First-principles data

DFT (PBEsol) predicts that B$_\text{P}$ in CePdP (space group P6$_3$/mmc) (site fraction 1/8) has a DOS within ~0.4 eV of E$_F$ of 2.648 states/eV per atom, a total spin moment per cell of 5.915 μB and a largest single-site spin moment (m$_{max}$) of 0.674 μB.